First-principles data

YbHgSn intermetallic (P6₃mc, No. 186)
functional: HSE06
remark: doubtful
density of states within about 0.2 eV of the Fermi energy: 0.112 states/eV per atom

NaBaBO₃ (C2/m, No. 12)
functional: r2SCAN
calculated band-gap energy: 4.47 eV